Simulation summary

C5H5ClCuN2O3 (space group C2/c); r2SCAN+rVV10; mean on site force constant (Cu): 202 N/m; mean on site force constant (C): 823 N/m; mean on site force constant (O): 466 N/m; mean on site force constant (N): 665 N/m; mean on site force constant (H): 243 N/m; mean on site force constant (Cl): 67 N/m
CuBeGaSe3 (copper beryllium gallium selenide) (space group Cm, monoclinic); r2SCAN; mean on site force constant (Cu): 70 N/m; mean on site force constant (Be): 108 N/m; mean on site force constant (Ga): 159 N/m; mean on site force constant (Se): 154 N/m
Sb2OSe2 (space group C2/m, monoclinic); r2SCAN+rVV10; mean on site force constant (Sb): 153 N/m; mean on site force constant (O): 184 N/m; mean on site force constant (Se): 92 N/m
CaGd2O4 (calcium gadolinium oxide) (space group Pnma, orthorhombic); r2SCAN; mean on site force constant (Ca): 97 N/m; mean on site force constant (Gd): 241 N/m; mean on site force constant (O): 136 N/m
Ti4CoBi2 intermetallic (space group I4/mcm, tetragonal); r2SCAN; mean on site force constant (Ti): 111 N/m; mean on site force constant (Co): 116 N/m; mean on site force constant (Bi): 106 N/m
Tl2Ni(H2P2O7)2·2H2O (space group P-1); r2SCAN+U+rVV10; mean on site force constant (Tl): 30 N/m; mean on site force constant (Ni): 216 N/m; mean on site force constant (H): 214 N/m; mean on site force constant (P): 1028 N/m; mean on site force constant (O): 411 N/m
Sc3GaN (scandium gallium nitride) (space group Pm-3m, cubic); r2SCAN; mean on site force constant (Sc): 156 N/m; mean on site force constant (Ga): 81 N/m; mean on site force constant (N): 205 N/m
D03 Fe3Co (space group Fm-3m, cubic); r2SCAN; mean on site force constant (Fe): 194 N/m; mean on site force constant (Co): 188 N/m
MgAlON (space group Pca2_1, orthorhombic); r2SCAN; mean on site force constant (Mg): 204 N/m; mean on site force constant (Al): 365 N/m; mean on site force constant (O): 222 N/m; mean on site force constant (N): 337 N/m
CsEuAsS3 (space group P2_1/c, monoclinic); r2SCAN+rVV10; mean on site force constant (Cs): 32 N/m; mean on site force constant (Eu): 71 N/m; mean on site force constant (As): 185 N/m; mean on site force constant (S): 98 N/m
rock-salt SrSe (space group Fm-3m); r2SCAN+rVV10; mean on site force constant (Sr): 77 N/m; mean on site force constant (Se): 75 N/m
AgScCr2O8·2H2O (space group P-1, triclinic); r2SCAN; mean on site force constant (Ag): 51 N/m; mean on site force constant (Sc): 240 N/m; mean on site force constant (Cr): 966 N/m; mean on site force constant (O): 321 N/m; mean on site force constant (H): 253 N/m